DFT results

Crystal	Symmetry	Case	Method	Remark	E$_{form}$ [eV]
Cu2InAlO4	C2/m	neutral H interstitial, under -0.5% of biaxial strain in the (001) plane (on the ordered crystal's own axes), 32-atom cell, from the pure elements	MACE-MPA-0 (machine-learned potential)	-	0.4
SiGe	Pmc21	neutral Si vacancy (next to 3 Ge and 1 Si), 24-atom cell, Ge-rich	MS2	doubtful: it includes the strain energy of another functional's geometry	3.5
Ge$_{2}$SeSnTe$_{2}$	No. 156	neutral Se vacancy (V$_{\mathrm{Se}}$), relative to the pure elements, supercell of 24 atoms	WC	doubtful: it includes the strain energy of another functional's geometry	2.3
TaWS4	P-3m1	neutral S-on-W antisite, 36-atom cell, from the pure elements	LDA	doubtful: it includes the strain energy of another functional's geometry	5.7